Q: What does PET-OMat-S (machine-learned potential) give for the Ti$_{4}$In$_{3}$(10-10) surface [P6$_{3}$/m] (13.8 Å film)?
A: The surface energy is 1.50 J/m2.

Q: What does r²SCAN give for the Ru$_{2}$PtGa$_{3}$(110) surface [P4/mmm] (8.6 Å film)?
A: The surface energy is 1.54 J/m2.